Calculated properties

Calculations on SrRu$_{2}$GeAs (#107) (biaxial ε$_{∥}$ = +1%, (001) plane) with DFT (PBEsol) yield an electronic density of states near the Fermi level (within about 0.2 eV) of 0.488 states/eV per atom, a strain energy E$_{s}$ of 2.682 meV per atom and a mean in-plane stress (negative in compression) of 2.304 GPa.

With HSE06 hybrid DFT, we obtain for Mg$_{2}$CdO$_{3}$ (#164) (+1.6% equibiaxial strain in (10$\bar{1}$0), other strain components zero) a calculated E$_{g}$ of 3.2 eV.

With DFT (PBEsol), we obtain for Mg4Se3Te (Cm) (-1% uniaxial strain along [010]) (remark: without LO-TO splitting) a highest phonon wavenumber at q = 0 (without LO–TO splitting) of 306 cm-1.

With MACE-MPA-0 (machine-learned potential), we obtain for TaNiSi (#216) (at 5 GPa) (remark: without LO-TO splitting) a highest phonon wavenumber at q = 0 (without LO–TO splitting) of 323 cm-1.

Calculations on In$_{8}$SnPb (#12) with DFT-LDA yield a formation energy per atom of 0.0 eV atom⁻¹.

Calculations on Ti3NbPd8 (C2/m) with r2SCAN meta-GGA (remark: doubtful: this method may have relaxed the cell to another structure than the given one) yield an electronic density of states near the Fermi level (within about 0.4 eV) of 0.507 states/eV per atom.

Calculations on GaAlP2 (I-42d) with GFN1-xTB (tight binding) yield a volume of 22 Å3/atom.

With HSE06 hybrid DFT, we obtain for LaTiPt$_{2}$Ge$_{2}$ (#164) an electronic density of states near the Fermi level (within about 0.2 eV) of 0.421 states/eV per atom, a G$_{H}$ of 51.48 GPa, a Hill-averaged Young's modulus of 136.8 GPa, an elastic constant C$_{11}$ of 260.4 GPa, an elastic constant C$_{12}$ of 135.8 GPa and an elastic constant C$_{13}$ of 71.84 GPa.

With DFT (PBEsol), we obtain for RbBiIn2I6 (R3) (remark: without LO-TO splitting) a highest phonon wavenumber at q = 0 (without LO–TO splitting) of 105 cm-1.

Calculations on SrCaLa$_{4}$In$_{2}$N$_{2}$ (#139) (uniaxial strain ∥ [110]: +3.6%) with r2SCAN+SOC yield an electronic density of states near the Fermi level (within about 0.2 eV) of 0.367 states/eV per atom, a strain energy E$_{s}$ of 10.18 meV per atom and a uniaxial stress (tension positive) of 3.297 GPa.

Calculations on MgGa$_{4}$As$_{4}$Se (#160) (cell parameters taken from MgAl$_{4}$As$_{4}$Se) with r2SCAN meta-GGA yield a calculated direct band gap of 0.756 eV.

Calculations on TaTi$_{2}$SiC$_{4}$ (#156) with HSE06 hybrid DFT yield an electronic density of states near the Fermi level (within about 0.2 eV) of 0.204 states/eV per atom.

Calculations on BaRa$_{3}$F$_{8}$ (#221) with r2SCAN meta-GGA yield a volume of 21 Å3/atom.

With HSE06 hybrid DFT, we obtain for NiSn2 (Fm-3m) (remark: without LO-TO splitting) a highest phonon wavenumber at q = 0 (without LO–TO splitting) of 167 cm-1.

With PET-OMat-S (machine-learned potential), we obtain for Er4Au3Li (P4/mmm) (remark: not the ground state) an elastic constant C$_{44}$ of 28.41 GPa, a VRH Poisson's ratio of 0.312, a longitudinal wave speed c$_{L}$ in a polycrystal of 2.886 km/s, a polycrystalline transverse sound velocity of 1.507 km/s and a θ$_{D}$^el of 176.3 K.

With vdW-DF-cx, we obtain for CsNaTe (#187) an electron effective mass of 0.23 mₑ.